Relaxed structures from a DFT study of these cases:
- an O vacancy with added H and F near the interface of amorphous Al2O3 on β-Ga2O3(-201)
- an O vacancy near the interface of amorphous Al2O3 on β-Ga2O3(-201)

They can include metastable forms and reference structures, such as a clean host or a free molecule. Learned potentials proposed many of the starting structures, and made any amorphous part.

A periodic cell (Al48FGa60HO161, charge +2), relaxed in r2SCAN:
271
Lattice="10.5862 0 0 0.3246 10.5813 0 0 0 25.3893" pbc="T T T"
Al 0.459 9.935 0.027
Ga 5.971 8.68 0.124
Ga 3.678 6.659 0.21
Ga 9.88 2.258 0.343
Ga 7.828 0.142 0.418
Ga 1.688 4.238 0.434
O 3.373 4.861 0.831
O 5.444 6.947 0.797
O 0.981 2.68 1.098
O 0.393 5.516 1.08
O 7.597 9.081 1.051
O 4.763 9.951 1.107
O 9.589 0.471 1.186
O 3.881 1.913 1.239
O 6.207 4.018 1.157
O 8.386 6.135 1.164
O 6.651 1.429 1.271
O 2.613 7.688 1.291
O 10.485 8.493 1.316
O 1.847 10.43 1.32
O 8.823 3.381 1.425
Ga 6.46 5.883 2.011
Ga 4.341 3.761 2.077
Ga 2.078 1.603 2.226
Ga 1.037 7.184 2.231
Ga 8.69 8.025 2.18
Ga 3.215 9.278 2.153
Ga 5.074 0.792 2.405
Ga 7.272 2.897 2.469
Ga 9.387 4.945 2.467
Ga 10.841 10.113 2.628
O 4.944 5.306 3.135
O 2.77 3.206 3.177
O 7.127 7.355 3.168
O 3.321 0.386 3.295
O 5.51 2.527 3.335
O 9.894 6.717 3.259
O 7.667 4.638 3.353
O 2.061 6.043 3.445
O 4.279 8.201 3.432
O 1.486 8.831 3.412
O 0.629 1.076 3.501
O 9.262 9.444 3.473
O 6.446 10.268 3.53
O 8.312 1.78 3.625
O 10.511 3.943 3.597
Ga 3.782 6.5 3.93
Ga 5.988 8.539 3.995
Ga 7.794 0.105 4.147
Ga 10.005 2.268 4.136
Ga 1.659 4.36 4.053
Ga 3.201 0.528 5.136
Ga 9.75 6.9 5.111
Ga 5.388 2.657 5.178
Ga 7.554 4.785 5.184
Ga 1.384 8.958 5.239
O 4.886 0.984 5.747
O 9.245 5.238 5.749
O 7.067 3.114 5.795
O 0.828 7.299 5.783
O 3.055 9.457 5.782
O 4.226 3.848 5.936
O 1.481 4.5 5.938
O 6.408 5.976 5.94
O 3.655 6.619 5.86
O 5.862 8.728 5.896
O 7.69 0.281 6.003
O 2.064 1.722 5.951
O 9.864 2.409 6.005
O 8.616 8.069 5.961
O 10.799 10.175 5.992
Ga 2.685 3.256 6.933
Ga 10.292 4.155 6.939
Ga 4.838 5.406 6.902
Ga 1.899 6.239 6.949
Ga 7.045 7.511 6.927
Ga 4.103 8.36 6.922
Ga 0.516 1.137 6.955
Ga 8.114 2.045 7.016
Ga 9.231 9.611 6.967
Ga 6.263 10.496 6.961
O 9.321 0.806 8.019
O 6.558 1.46 8.034
O 0.93 2.893 7.973
O 3.091 5.028 7.981
O 0.328 5.645 8.046
O 5.277 7.136 7.961
O 2.537 7.776 7.975
O 7.469 9.251 7.991
O 4.744 9.884 8.001
O 8.758 3.607 8.074
O 1.544 0.093 8.242
O 3.693 2.203 8.217
O 5.852 4.355 8.204
O 8.06 6.464 8.222
O 10.266 8.578 8.243
Ga 3.262 0.496 8.748
Ga 5.381 2.669 8.735
Ga 7.527 4.798 8.749
Ga 9.765 6.902 8.733
Ga 1.399 8.975 8.756
H 9.887 4.476 9.701
Ga 0.949 2.885 9.797
Ga 2.979 5.177 9.833
Ga 5.178 7.273 9.81
Ga 7.365 9.365 9.837
Ga 9.205 0.901 9.861
O 0.32 1.318 10.443
O 2.527 3.487 10.425
O 4.668 5.616 10.429
O 6.867 7.692 10.416
O 10.263 4.152 10.536
O 9.039 9.814 10.454
O 3.156 0.647 10.626
O 5.287 2.817 10.617
O 9.681 6.95 10.634
O 4.038 8.462 10.619
O 1.275 9.081 10.633
O 8.061 2.062 10.73
O 7.511 4.869 10.65
O 1.833 6.35 10.672
O 6.246 10.572 10.671
Ga 1.406 0.253 11.628
Ga 6.415 1.597 11.572
Ga 2.502 7.882 11.642
Ga 10.115 8.731 11.631
Ga 4.676 9.982 11.642
Ga 3.547 2.417 11.67
Ga 5.674 4.56 11.69
Ga 7.895 6.616 11.65
Ga 8.6 3.638 11.752
Ga 0.297 5.867 11.761
O 2.008 1.807 12.637
O 8.565 8.143 12.638
O 10.735 10.26 12.623
O 4.788 1.178 12.704
O 6.917 3.267 12.743
O 4.14 3.96 12.666
O 9.148 5.374 12.73
O 6.345 6.062 12.685
O 2.902 9.607 12.67
O 9.764 2.579 12.81
O 1.312 4.671 12.798
O 0.681 7.541 12.796
O 5.722 8.893 12.842
F 7.608 0.362 12.893
O 3.468 6.845 12.939
Ga 9.406 0.908 13.429
Ga 0.871 3.015 13.412
Ga 2.973 5.153 13.456
Ga 5.161 7.249 13.472
Ga 7.391 9.16 13.517
Al 4.671 1.204 14.529
Al 2.787 9.737 14.451
Al 6.883 3.377 14.566
Al 9.136 5.503 14.587
Al 0.559 7.654 14.635
O 4.452 10.145 14.92
O 6.317 1.731 14.952
O 8.556 3.879 15.032
O 1.281 0.274 15.112
O 0.186 5.972 15.089
O 9.071 0.974 15.19
O 0.738 2.932 15.223
O 5.666 4.535 15.205
O 2.159 8.248 15.174
O 3.528 2.311 15.344
O 2.87 5.044 15.253
O 8.002 6.695 15.276
O 5.339 7.376 15.308
O 7.27 9.501 15.278
O 9.967 8.767 15.409
Al 6.438 6.076 15.932
Al 1.852 1.72 16.017
Al 4.058 3.899 16.107
Al 7.278 0.701 16.156
Al 9.637 2.769 16.236
Al 5.537 9.055 16.188
Al 10.476 10.358 16.223
Al 1.357 5.16 16.457
Al 8.459 8.299 16.477
O 5.622 0.148 17.036
O 7.947 2.303 17.008
Al 2.329 8.322 17
O 0.094 1.394 17.121
O 10.471 4.189 17.189
O 1.48 6.789 17.33
O 6.74 8.087 17.343
O 3.943 9.062 17.255
O 8.71 10.224 17.253
O 2.651 4.175 17.421
O 6.951 5.247 17.387
O 1.035 9.491 17.449
O 2.595 1.047 17.546
O 5.094 3.517 17.658
O 9.304 7.183 17.708
Al 4.083 0.154 17.93
Al 6.971 3.402 18.099
Al 1.066 0.458 18.309
Al 8.22 5.923 18.386
Al 3.809 4.109 18.729
Al 0.326 7.397 18.715
Al 7.787 0.506 18.875
Al 10.219 4.085 18.933
O 8.464 4.227 18.987
Al 6.616 8.245 19.135
O 6.627 1.892 19.15
O 10.695 5.729 19.561
O 2.098 7.894 19.595
O 4.372 0.433 19.668
O 4.171 5.556 19.655
O 7.479 6.784 19.731
O 4.911 8.331 19.71
O 7.542 9.603 19.725
O 0.478 2.846 19.845
O 9.156 0.671 19.9
O 10.297 8.571 19.926
O 1.175 0.156 19.966
O 3.487 2.921 19.992
Al 3.598 7.165 20.122
Al 5.217 2.055 20.281
Al 1.945 3.051 20.825
Al 4.41 9.703 20.804
Al 10.536 1.256 20.924
Al 1.23 9.088 20.858
Al 9.062 9.577 20.894
O 5.816 3.708 20.952
Al 5.029 5.286 21.337
Al 0.325 5.804 21.317
Al 7.984 6.477 21.412
O 1.663 4.643 21.668
O 9.241 5.221 21.842
O 4.082 6.846 21.803
O 2.911 9.405 21.768
O 8.646 8.014 21.935
O 10.602 10.219 21.932
O 5.403 1.461 21.973
O 1.571 1.808 21.959
O 0.911 7.313 21.995
O 6.402 6.225 22.082
O 5.542 9.302 22.089
O 9.498 2.196 22.241
O 8.145 10.535 22.322
Al 6.16 0.054 22.752
Al 5.608 3.122 22.759
O 4.287 4.388 22.754
Al 5.479 7.627 22.833
Al 8.892 3.72 22.903
Al 9.257 0.637 23.224
Al 2.65 4.747 23.17
O 7.191 3.694 23.486
Al 3.099 9.397 23.561
Al 1.737 1.708 23.684
Al 0.979 7.361 23.733
Al 8.623 8.28 23.686
O 6.915 7.951 24
O 3.053 0.518 24.104
O 2.062 3.395 24.155
O 2.188 6.117 24.219
O 9.867 7.031 24.241
O 4.262 8.142 24.194
O 1.522 8.942 24.268
O 0.235 1.02 24.367
O 5.268 2.41 24.407
O 9.752 4.131 24.42
O 9.406 9.72 24.414
O 6.2 10.49 24.509
O 8.257 1.669 24.683
Al 4.486 0.967 25.141
Al 6.816 2.877 25.138
Al 9.579 5.65 25.296

A periodic cell (Al48FGa60HO161, charge +2), relaxed in r2SCAN:
271
Lattice="10.5862 0 0 0.3246 10.5813 0 0 0 25.3893" pbc="T T T"
Al 0.464 9.929 0.021
Ga 5.978 8.672 0.121
Ga 3.684 6.655 0.204
Ga 9.888 2.253 0.339
Ga 7.835 0.133 0.414
Ga 1.696 4.233 0.426
O 3.381 4.855 0.83
O 5.45 6.94 0.797
O 0.989 2.678 1.101
O 0.397 5.506 1.082
O 7.603 9.073 1.053
O 4.769 9.944 1.108
O 9.596 0.464 1.186
O 3.893 1.906 1.236
O 6.22 4.008 1.155
O 8.391 6.125 1.166
O 6.662 1.419 1.277
O 2.621 7.682 1.29
O 10.491 8.482 1.314
O 1.853 10.427 1.319
O 8.84 3.368 1.439
Ga 6.468 5.876 2.006
Ga 4.355 3.753 2.068
Ga 2.088 1.595 2.219
Ga 1.044 7.178 2.228
Ga 8.698 8.012 2.175
Ga 3.221 9.272 2.152
Ga 5.08 0.785 2.405
Ga 7.283 2.885 2.468
Ga 9.399 4.934 2.468
Ga 10.851 10.107 2.621
O 4.954 5.298 3.131
O 2.788 3.191 3.171
O 7.134 7.346 3.169
O 3.325 0.386 3.297
O 5.525 2.52 3.337
O 9.9 6.702 3.262
O 7.679 4.626 3.357
O 2.07 6.034 3.433
O 4.285 8.196 3.428
O 1.494 8.829 3.409
O 0.635 1.069 3.508
O 9.276 9.429 3.468
O 6.451 10.258 3.527
O 8.316 1.772 3.642
O 10.519 3.937 3.614
Ga 3.79 6.494 3.918
Ga 1.678 4.348 4.03
Ga 5.993 8.53 3.991
Ga 7.803 0.085 4.128
Ga 10.013 2.259 4.143
Ga 3.191 0.538 5.139
Ga 9.759 6.89 5.114
Ga 5.395 2.651 5.178
Ga 7.557 4.783 5.181
Ga 1.381 8.972 5.236
O 4.887 0.978 5.74
O 7.077 3.114 5.814
O 9.247 5.226 5.77
O 3.662 6.62 5.849
O 0.842 7.302 5.76
O 3.057 9.461 5.775
O 4.233 3.843 5.924
O 1.514 4.491 5.913
O 6.413 5.974 5.935
O 8.614 8.06 5.944
O 5.861 8.726 5.893
O 7.694 0.249 5.988
O 2.052 1.727 5.97
O 9.84 2.429 6.025
O 10.794 10.183 6.004
Ga 8.093 1.948 6.942
Ga 10.39 4.174 6.875
Ga 4.835 5.405 6.889
Ga 1.921 6.258 6.937
Ga 7.047 7.514 6.922
Ga 4.105 8.364 6.922
Ga 0.513 1.14 6.998
Ga 2.701 3.255 6.95
Ga 9.242 9.572 6.976
Ga 6.247 10.478 6.962
O 9.314 0.82 8.029
O 6.557 1.447 8.006
O 0.884 2.911 8
O 3.103 5.022 7.964
O 0.362 5.654 7.984
O 5.287 7.131 7.963
O 2.552 7.777 7.967
O 7.473 9.246 7.988
O 4.736 9.883 8.002
O 8.687 3.641 8.135
O 1.545 0.074 8.236
O 3.707 2.193 8.203
O 5.853 4.341 8.175
O 8.085 6.471 8.198
O 10.275 8.537 8.236
Ga 5.393 2.656 8.733
Ga 3.251 0.499 8.757
Ga 7.424 4.923 8.834
Ga 9.799 6.845 8.764
Ga 1.401 8.957 8.761
H 9.139 3.396 8.959
Ga 2.993 5.164 9.826
Ga 5.161 7.28 9.822
Ga 7.367 9.343 9.844
Ga 9.236 0.848 9.892
Ga 0.854 3.005 9.87
O 0.341 1.328 10.418
O 2.526 3.477 10.397
O 4.683 5.603 10.414
O 6.867 7.668 10.413
O 9.048 9.773 10.451
O 3.164 0.642 10.624
O 5.292 2.806 10.603
O 10.188 4.173 10.576
O 1.827 6.333 10.638
O 9.671 6.954 10.639
O 4.02 8.457 10.623
O 1.276 9.076 10.625
O 8.076 2.063 10.674
O 7.457 4.879 10.681
O 6.258 10.565 10.669
Ga 1.405 0.256 11.618
Ga 6.432 1.603 11.565
Ga 10.127 8.688 11.643
Ga 4.672 9.98 11.642
Ga 3.541 2.413 11.655
Ga 8.675 3.638 11.706
Ga 5.683 4.554 11.709
Ga 0.266 5.739 11.651
Ga 7.892 6.609 11.695
Ga 2.467 7.86 11.655
O 2.009 1.803 12.63
O 10.734 10.248 12.605
O 4.791 1.173 12.696
O 6.939 3.247 12.72
O 4.138 3.952 12.655
O 9.124 5.379 12.744
O 6.332 6.061 12.71
O 8.561 8.143 12.65
O 2.9 9.606 12.665
O 9.753 2.548 12.839
O 1.309 4.664 12.808
O 0.695 7.518 12.775
O 5.717 8.886 12.837
F 7.613 0.359 12.878
O 3.465 6.831 12.929
Ga 9.416 0.879 13.443
Ga 0.864 3.005 13.407
Ga 2.966 5.143 13.453
Ga 5.146 7.251 13.479
Ga 7.382 9.166 13.512
Al 2.788 9.732 14.444
Al 4.677 1.195 14.519
Al 6.9 3.359 14.544
Al 9.144 5.492 14.588
Al 0.567 7.637 14.609
O 6.326 1.717 14.945
O 4.455 10.136 14.917
O 8.562 3.867 15.04
O 1.281 0.264 15.109
O 0.194 5.962 15.093
O 9.069 0.95 15.198
O 0.743 2.921 15.223
O 5.678 4.513 15.194
O 2.165 8.237 15.163
O 3.534 2.299 15.339
O 2.882 5.037 15.252
O 8.009 6.683 15.283
O 5.341 7.365 15.314
O 7.271 9.491 15.276
O 9.976 8.751 15.402
Al 6.443 6.055 15.919
Al 1.857 1.71 16.012
Al 4.066 3.886 16.1
Al 7.286 0.686 16.152
Al 9.644 2.758 16.237
Al 5.544 9.044 16.19
Al 10.476 10.34 16.226
Al 1.363 5.151 16.452
Al 8.465 8.279 16.468
O 5.628 0.139 17.038
O 7.956 2.284 17.016
Al 2.335 8.309 16.985
O 0.098 1.379 17.121
O 10.477 4.178 17.189
O 1.493 6.778 17.332
O 6.748 8.081 17.344
O 3.947 9.052 17.253
O 8.716 10.206 17.254
O 2.655 4.162 17.417
O 6.95 5.237 17.383
O 1.042 9.475 17.448
O 2.601 1.036 17.541
O 5.099 3.506 17.654
O 9.311 7.171 17.707
Al 4.088 0.145 17.925
Al 6.974 3.391 18.094
Al 1.074 0.443 18.302
Al 8.22 5.915 18.379
Al 3.814 4.099 18.723
Al 0.333 7.389 18.71
Al 7.791 0.499 18.867
Al 10.222 4.079 18.931
O 8.466 4.221 18.985
Al 6.622 8.239 19.131
O 6.63 1.885 19.151
O 10.701 5.721 19.561
O 2.102 7.883 19.604
O 4.374 0.424 19.666
O 4.176 5.545 19.655
O 7.483 6.776 19.728
O 4.917 8.321 19.711
O 7.544 9.598 19.726
O 0.478 2.84 19.848
O 9.155 0.662 19.902
O 10.302 8.562 19.924
O 1.176 0.149 19.962
O 3.492 2.914 19.99
Al 3.604 7.155 20.119
Al 5.22 2.046 20.278
Al 1.949 3.043 20.82
Al 4.414 9.694 20.8
Al 10.539 1.249 20.917
Al 1.235 9.08 20.854
Al 9.065 9.57 20.887
O 5.821 3.698 20.955
Al 5.034 5.277 21.335
Al 0.331 5.796 21.313
Al 7.99 6.468 21.406
O 1.669 4.634 21.667
O 9.247 5.213 21.844
O 4.086 6.837 21.803
O 2.915 9.398 21.767
O 8.651 8.006 21.932
O 10.607 10.213 21.931
O 5.406 1.452 21.973
O 1.577 1.8 21.956
O 0.914 7.304 21.998
O 6.408 6.217 22.081
O 5.542 9.294 22.091
O 9.504 2.188 22.242
O 8.149 10.523 22.326
Al 6.163 0.045 22.749
Al 5.613 3.115 22.755
O 4.294 4.382 22.757
Al 5.484 7.617 22.829
Al 8.898 3.713 22.9
Al 9.264 0.628 23.218
Al 2.655 4.739 23.166
O 7.197 3.686 23.485
Al 3.105 9.388 23.557
Al 1.744 1.699 23.678
Al 0.982 7.353 23.732
Al 8.627 8.274 23.679
O 6.92 7.943 24
O 3.058 0.509 24.104
O 2.068 3.386 24.152
O 2.189 6.105 24.222
O 9.87 7.025 24.243
O 4.266 8.132 24.195
O 1.528 8.933 24.269
O 0.242 1.013 24.367
O 5.274 2.402 24.406
O 9.754 4.119 24.425
O 9.412 9.713 24.415
O 6.207 10.482 24.51
O 8.262 1.663 24.686
Al 4.491 0.958 25.137
Al 6.822 2.868 25.132
Al 9.584 5.643 25.295

A periodic cell (Al48FGa60HO161), relaxed in r2SCAN:
271
Lattice="10.5862 0 0 0.3246 10.5813 0 0 0 25.3893" pbc="T T T"
Al 0.462 9.93 0.028
Ga 5.971 8.681 0.123
Ga 3.682 6.655 0.212
Ga 9.88 2.25 0.342
Ga 7.83 0.144 0.415
Ga 1.692 4.231 0.444
O 3.383 4.853 0.801
O 5.45 6.941 0.771
O 7.608 9.075 1.023
O 0.984 2.666 1.073
O 6.206 4.018 1.14
O 0.402 5.514 1.056
O 8.39 6.133 1.143
O 4.764 9.953 1.085
O 9.59 0.47 1.17
O 6.654 1.436 1.243
O 3.881 1.909 1.221
O 2.609 7.695 1.263
O 10.49 8.495 1.295
O 1.849 10.43 1.3
O 8.808 3.387 1.384
Ga 6.461 5.882 2.006
Ga 4.344 3.76 2.068
Ga 2.08 1.6 2.221
Ga 1.041 7.187 2.23
Ga 8.693 8.024 2.178
Ga 3.213 9.275 2.154
Ga 5.067 0.792 2.406
Ga 7.271 2.899 2.466
Ga 9.382 4.949 2.462
Ga 10.843 10.114 2.625
O 2.763 3.213 3.139
O 4.943 5.307 3.108
O 7.123 7.36 3.139
O 9.897 6.716 3.243
O 3.32 0.385 3.283
O 5.505 2.525 3.311
O 7.666 4.64 3.335
O 2.073 6.033 3.407
O 4.29 8.192 3.398
O 1.497 8.831 3.389
O 9.258 9.449 3.443
O 0.629 1.08 3.475
O 6.454 10.259 3.495
O 8.324 1.77 3.586
O 10.519 3.933 3.554
Ga 3.788 6.496 3.934
Ga 5.99 8.534 4.003
Ga 7.792 0.104 4.145
Ga 10.009 2.269 4.137
Ga 1.661 4.36 4.053
Ga 3.201 0.533 5.14
Ga 9.752 6.885 5.116
Ga 5.37 2.663 5.165
Ga 7.551 4.787 5.181
Ga 1.391 8.956 5.228
O 4.895 0.98 5.727
O 7.061 3.104 5.743
O 9.251 5.216 5.735
O 0.842 7.29 5.741
O 3.66 6.623 5.841
O 3.067 9.45 5.753
O 2.054 1.728 5.934
O 4.212 3.854 5.911
O 1.478 4.498 5.918
O 6.405 5.991 5.91
O 8.609 8.07 5.931
O 5.865 8.736 5.889
O 7.685 0.281 5.991
O 9.856 2.399 5.989
O 10.798 10.171 5.954
Ga 0.515 1.134 6.95
Ga 2.662 3.269 6.936
Ga 4.84 5.41 6.891
Ga 1.897 6.237 6.936
Ga 7.05 7.511 6.931
Ga 4.107 8.369 6.925
Ga 8.104 2.037 6.969
Ga 10.278 4.148 6.984
Ga 9.245 9.587 6.955
Ga 6.26 10.501 6.975
O 9.335 0.766 7.98
O 6.564 1.481 8.045
O 0.901 2.901 7.982
O 3.102 5.027 7.958
O 0.353 5.657 8.012
O 5.288 7.145 7.951
O 2.549 7.77 7.955
O 7.474 9.257 7.991
O 4.731 9.901 7.999
O 8.707 3.556 8.054
O 1.529 0.076 8.231
O 3.678 2.208 8.194
O 5.865 4.376 8.186
O 8.081 6.469 8.215
O 10.268 8.553 8.245
Ga 5.35 2.699 8.711
Ga 3.236 0.512 8.758
Ga 7.555 4.814 8.764
Ga 9.789 6.86 8.784
Ga 1.408 8.948 8.761
H 7.753 2.404 9.718
Ga 9.369 0.751 9.808
Ga 0.782 3.065 9.83
Ga 2.974 5.177 9.814
Ga 5.174 7.281 9.805
Ga 7.362 9.372 9.844
O 2.477 3.501 10.411
O 4.658 5.625 10.427
O 6.859 7.701 10.443
O 0.357 1.368 10.454
O 9.042 9.791 10.5
O 3.16 0.659 10.641
O 8.085 2.044 10.564
O 5.289 2.82 10.613
O 4.025 8.459 10.629
O 1.275 9.096 10.639
O 5.932 0.003 10.713
O 10.214 4.237 10.664
O 7.464 4.864 10.673
O 1.833 6.358 10.658
O 9.667 6.979 10.673
Ga 1.415 0.269 11.631
Ga 4.66 9.975 11.635
Ga 6.342 1.608 11.652
Ga 3.497 2.445 11.65
Ga 8.697 3.75 11.746
Ga 5.675 4.574 11.669
Ga 0.293 5.773 11.672
Ga 7.89 6.635 11.686
Ga 2.482 7.872 11.654
Ga 10.131 8.693 11.669
O 10.754 10.248 12.645
O 4.752 1.189 12.739
O 2.005 1.808 12.677
O 6.965 3.216 12.719
O 4.148 3.959 12.672
O 6.339 6.052 12.726
O 8.565 8.151 12.694
O 2.903 9.612 12.685
O 9.72 2.556 12.823
O 9.112 5.41 12.796
O 0.697 7.526 12.805
F 7.608 0.402 12.877
O 1.304 4.696 12.869
O 5.696 8.907 12.873
O 3.459 6.851 12.965
Ga 9.416 0.885 13.449
Ga 0.839 3.021 13.393
Ga 2.979 5.151 13.468
Ga 5.154 7.251 13.481
Ga 7.374 9.193 13.507
Al 4.657 1.207 14.543
Al 6.893 3.364 14.537
Al 2.782 9.735 14.453
Al 9.138 5.507 14.617
Al 0.562 7.646 14.619
O 6.312 1.73 14.971
O 4.44 10.151 14.959
O 1.274 0.255 15.147
O 8.548 3.877 15.068
O 0.186 5.979 15.135
O 9.065 0.966 15.214
O 0.719 2.914 15.223
O 5.675 4.511 15.213
O 2.159 8.244 15.185
O 2.884 5.051 15.28
O 8.006 6.691 15.328
O 5.337 7.37 15.334
O 7.265 9.506 15.289
O 3.521 2.31 15.373
O 9.976 8.757 15.427
Al 6.431 6.056 15.928
Al 1.843 1.719 16.019
Al 4.058 3.897 16.114
Al 7.285 0.688 16.155
Al 9.639 2.758 16.238
Al 5.542 9.051 16.196
Al 10.48 10.348 16.23
Al 1.361 5.166 16.462
Al 8.459 8.287 16.472
O 7.956 2.282 17.046
Al 2.333 8.318 16.995
O 5.628 0.146 17.061
O 0.093 1.385 17.139
O 10.475 4.183 17.198
O 3.943 9.057 17.276
O 8.715 10.213 17.264
O 2.643 4.171 17.442
O 6.931 5.248 17.405
O 1.497 6.787 17.356
O 6.747 8.099 17.361
O 1.034 9.475 17.472
O 2.592 1.044 17.555
O 5.09 3.511 17.673
O 9.307 7.183 17.724
Al 4.081 0.152 17.93
Al 6.969 3.402 18.104
Al 1.068 0.448 18.312
Al 8.209 5.932 18.386
Al 3.806 4.111 18.736
Al 0.33 7.407 18.715
Al 7.793 0.52 18.861
Al 10.219 4.095 18.935
O 8.464 4.24 18.993
Al 6.621 8.262 19.139
O 6.627 1.9 19.167
O 10.704 5.735 19.567
O 2.1 7.899 19.618
O 4.366 0.439 19.671
O 4.172 5.56 19.659
O 7.477 6.795 19.736
O 4.915 8.336 19.715
O 7.544 9.62 19.73
O 9.16 0.68 19.894
O 0.475 2.858 19.855
O 10.298 8.577 19.93
O 1.178 0.162 19.972
O 3.486 2.929 20.005
Al 3.603 7.171 20.123
Al 5.214 2.06 20.282
Al 1.942 3.06 20.831
Al 4.41 9.709 20.804
Al 10.537 1.263 20.922
Al 1.23 9.092 20.865
Al 9.062 9.591 20.891
O 5.817 3.714 20.955
Al 5.031 5.292 21.34
Al 0.327 5.812 21.319
Al 7.986 6.488 21.413
O 1.666 4.651 21.672
O 9.24 5.229 21.835
O 4.088 6.852 21.802
O 2.916 9.413 21.771
O 8.646 8.024 21.937
O 10.603 10.227 21.928
O 5.401 1.466 21.971
O 1.572 1.813 21.961
O 0.908 7.322 21.997
O 6.405 6.229 22.083
O 5.553 9.307 22.077
O 9.5 2.201 22.23
O 8.148 10.551 22.31
Al 6.165 0.061 22.745
Al 5.611 3.125 22.762
O 4.289 4.393 22.755
Al 5.482 7.636 22.833
Al 8.893 3.723 22.896
Al 9.258 0.643 23.224
Al 2.653 4.75 23.176
O 7.195 3.696 23.481
Al 3.102 9.404 23.565
Al 1.74 1.711 23.688
Al 0.982 7.365 23.735
Al 8.626 8.277 23.691
O 6.917 7.954 23.992
O 3.059 0.524 24.095
O 2.065 3.398 24.15
O 2.196 6.129 24.202
O 9.869 7.028 24.232
O 4.268 8.155 24.181
O 1.523 8.948 24.256
O 0.237 1.018 24.354
O 5.276 2.409 24.399
O 9.763 4.138 24.394
O 9.412 9.719 24.399
O 6.204 10.491 24.494
O 8.263 1.662 24.66
Al 4.495 0.963 25.141
Al 6.824 2.873 25.145
Al 9.585 5.644 25.289
